DFT results

Crystal & System & Method & Remark & Result \\
\hline
In_5 on hydroxylated α-Al$_{2}$O$_{3}$(0001) (15.3 bridging OH nm⁻²) & lowest-energy structure lying parallel to the surface & r2SCAN+rVV10 & the flat form isn't level & shortest In-In distance within the cluster 2.85 Å; shortest distance to a surface O atom 2.46 Å; net Bader charge on the cluster 0.23 e; net Hirshfeld spin moment on the cluster 0.9 μB; adhesion energy against the free cluster frozen in this shape (positive if bound) 2.01 eV \\
6-atom indium cluster on the (110) surface of tungsten & lowest-energy structure lying parallel to the surface & r2SCAN+rVV10 & - & shortest In-In distance within the cluster 2.95 Å; shortest distance to a surface W atom 2.77 Å; net Bader charge on the cluster 0.20 e; net Hirshfeld spin moment on the cluster 0.0 μB; adhesion energy against the free cluster frozen in this shape (positive if bound) 13.77 eV \\
In ad-cluster of 4 atoms on Si(111) with full H termination, one H to each top Si atom & lowest-energy structure lying parallel to the surface & r2SCAN+rVV10 & - & shortest In-In distance within the cluster 2.95 Å; shortest distance to a surface H atom 2.19 Å; net Bader charge on the cluster 0.36 e; net Hirshfeld spin moment on the cluster 0.0 μB; adhesion energy against the free cluster frozen in this shape (positive if bound) 0.87 eV \\
clean m-HfO$_{2}$($\bar{1}$11) surface with an adsorbed In_6 cluster & most stable 3D or vertical isomer & r2SCAN+rVV10 & - & shortest In-In distance within the cluster 2.92 Å; shortest distance to a surface O atom 2.19 Å; net Bader charge on the cluster 0.65 e; net Hirshfeld spin moment on the cluster 0.0 μB; adhesion energy against the free cluster frozen in this shape (positive if bound) 4.49 eV \\
a 3-atom In cluster on bare ZrN(100) & lowest flat-lying form & r2SCAN+rVV10 & - & shortest In-In distance within the cluster 3.19 Å; shortest distance to a surface N atom 2.38 Å; net Bader charge on the cluster -0.79 e; net Hirshfeld spin moment on the cluster 0.0 μB; adhesion energy against the free cluster frozen in this shape (positive if bound) 5.71 eV \\
6-atom indium nucleus on the graphene surface & most stable 3D or vertical isomer & r2SCAN+rVV10 & - & shortest In-In distance within the cluster 2.87 Å; shortest distance to a surface C atom 3.62 Å; net Bader charge on the cluster 0.10 e; net Hirshfeld spin moment on the cluster 2.0 μB; adhesion energy against the free cluster frozen in this shape (positive if bound) 0.68 eV \\
6-atom indium nucleus on the clean MgO(100) surface & most stable 3D or vertical isomer & r2SCAN+rVV10 & - & shortest In-In distance within the cluster 2.87 Å; shortest distance to a surface O atom 2.43 Å; net Bader charge on the cluster -0.21 e; net Hirshfeld spin moment on the cluster 0.0 μB; adhesion energy against the free cluster frozen in this shape (positive if bound) 3.29 eV \\
In_5 cluster adsorbed on the α-cristobalite SiO$_{2}$(101) surface at a coverage of 4.9 single silanols/nm² & most stable 3D or vertical isomer & r2SCAN+rVV10 & - & shortest In-In distance within the cluster 2.86 Å; shortest distance to a surface O atom 2.73 Å; net Bader charge on the cluster 0.23 e; net Hirshfeld spin moment on the cluster 1.0 μB; adhesion energy against the free cluster frozen in this shape (positive if bound) 1.10 eV \\